SrB2MnO6 (space group R-3), neutral Sr vacancy, 40-atom cell by DSH -> calculated largest energy gap near the Fermi level 2.635 eV, calculated ε(lowest unoccupied) − ε(highest occupied) 0.065 eV, M_tot per cell 10 Bohr magnetons, largest atomic spin magnetic moment 3.087 Bohr magnetons
Ba2Pt4AsP (space group F222) by r2SCAN+D3(BJ) -> calculated band-gap energy 0.00 eV